rev-vdW-DF2 gives a sheet of O1-CoO2 (P-3m1) (1 layer) a total magnetic moment per atom of 0.33 μB per atom.

PBEsol predicts that ordered GdBi$_2$O$_4$I$_{0.5}$Cl$_{0.5}$ (I4/mmm) has a total magnetic moment per atom of 0.88 μB per atom.

rVV10 predicts that MnPSe$_3$ (C2/m) (remark: not the ground state) has a total magnetic moment per atom of 0.96 μB per atom.

LDA predicts that a (001)-oriented slab of PtNi$_2$ (roughly 12 Å in thickness, corresponding to a {110} face of the cubic parent) has a total magnetic moment per atom of 0.55 μB per atom.